Calculated properties

- LaNiCuAl₂ in P4/nmm: DFT (r2SCAN) asymmetry parameter of the electric field gradient at Cu 0.00, Cu quadrupolar coupling constant CQ (absolute value) 3.54 MHz, highest Cu NQR frequency 1.77 MHz
- GdIn₃ in Pm3̄m: DFT (r2SCAN) single-crystal elastic constant C11 98.0 GPa, single-crystal elastic constant C12 40.4 GPa, single-crystal elastic constant C44 31.9 GPa